According to rev-vdW-DF2, Cp adsorbed on Si-terminated MnP-type RhSi(011) (axes b < a < c) precovered with 12.6 Si per nm² (slab cell with a surface area of 1.58 nm²) (remark: the search may have missed a lower arrangement of the layer) has a shortest C–Si bond length between adsorbate and surface of 1.92 Å and a maximum C–C bond distance in the adsorbate of 1.55 Å.